r2SCAN (our DFT code, on a learned potential's structure) run on a Σ5(310) grain boundary in Cu with S for its roomy atom finished: specific grain boundary resistance = 0.9028 fΩ m²
PET-MAD (a learned potential, unrelaxed) run on Se-for-Si substitution at plane 1, site 1 (4-fold coordinated by Si) in wide sample 4 of the a-Ti0.50Si0.50-on-Si contact finished: segregation energy with respect to a bulk site = -0.951 eV
PET-MAD (a learned potential, grain ang: 16, relaxed ang: 11) run on Σ3(112) twin boundary in molybdenum with oxygen occupying interstitial position 1 and sulfur replacing the host atoms at the large-volume site and the small-volume site in a 6-fold supercell finished: grain boundary segregation energy per defect = -1.03 eV, grain boundary energy = -0.0873 J m⁻², excess volume V_ex = 0.551 angstrom
HSE06 + spin-orbit coupling run on substitutional As on Si site 1 of plane 4, with 4 Si nearest neighbors, in sample 1 of an amorphous Mo0.33Si0.67 contact to Si finished: segregation energy with respect to a bulk site = -0.5 eV, shift in the Schottky barrier for electrons = -0.587 eV
PET-MAD (a learned potential, unrelaxed) run on substitutional Ga on Si site 1 of plane 4, with 4 Si nearest neighbors, in sample 3 of an amorphous Ti0.50Si0.50 contact to Si finished: segregation energy with respect to a bulk site = -0.215 eV
a tunnelling model on r2SCAN (VASP, unrelaxed) run on amorphous Ti0.50Si0.50 contact on Si (sample 11) with As in place of the Si atom at site 1 in the film (adjacent to 6 Ti and 2 Si) finished: log10 of the specific contact resistivity in Ω·cm² = -9.23
PET-MAD (a learned potential) run on Ca hopping along O-Si⁴⁺-S(for O) in amorphous SiO2, model A (around 111: Si-O-Si 150° and 136°) with charge +2 finished: form. energy (ref. atom in c-Si and same-charge host) = -1.22 eV, final-state energy relative to the initial state of the hop = -2.90 eV
BEEF-vdW (VASP) run on oxygen on Zr(0001), after 1 L of O2 at 300 K finished: ΔE_ads for the last O atoms to adsorb = -5.75 eV, E_ads,avg(O) = -5.74 eV
PET-MAD (a learned potential) run on oxygen on a monolayer of Re on Pt(111) at +5% strain finished: adsorption energy of oxygen at a coverage of 1/4 ML = -5.51 eV, differential adsorption energy of oxygen on going from 1/4 to 1/2 monolayer = -5.08 eV, differential E_ad of O (θ from 1/2 to 1 ML) = -3.12 eV, perpendicular O vibrational frequency at 1/4 ML = 402 1/cm
the mean of r2SCAN and BEEF-vdW run on surface oxygen on a monolayer Pt film on Ru(0001) after 3 × 10⁻⁶ Torr·s of O2 at 350 K finished: ΔE_ads for the last O atoms to adsorb = -0.368 eV, E_ads,avg(O) = -0.309 eV
r2SCAN (VASP, on a learned potential's structure) run on sulfur diffusion via the O–Si⁴⁺–O path around site 22 (∠Si–O–Si = 150° and 152°) in Si(001)/SiO2 interface model B finished: formation energy referenced to the atom in crystalline Si = 1.77 eV, hopping barrier = 0.63 eV
LDA (Quantum ESPRESSO, on a learned potential's structure) run on Σ5(310) grain boundary in Cu with S at interstitial site 1 and O at interstitial site 3 finished: grain boundary segregation energy per defect = -1.28 eV, grain boundary energy = -1.04 J m⁻²
r2SCAN (VASP, on a learned potential's structure, cutoff ev: 450, mesh ang: 32) run on O-decorated Σ3(111) GB in Cu (interstitial position 1) finished: grain boundary segregation energy per defect = -0.314 eV, grain boundary energy = -0.892 J m⁻²
a tunnelling model on r2SCAN (VASP, relaxed) run on a-Ti0.33(Si,Ge)0.67/Si0.5Ge0.5 junction (sample 3) with one Ge atom of the amorphous film (site 5, next to 3 Ti and 2 Si) replaced by P finished: log10 of the specific contact resistivity in Ω·cm² = -9.13
LDA (SIESTA, unrelaxed, basis: double-ζ polarised, transmission mesh ang: 130) run on Cu Σ5(210) grain boundary with C at interstitial site 1 finished: specific grain boundary resistance = 0.5962 fΩ m²
r2SCAN (CP2K, on a learned potential's structure) run on Σ3(111) grain boundary in Cu with B at interstitial site 1 and Si at the roomy substitutional site finished: specific grain boundary resistance = 0.7182 fΩ m²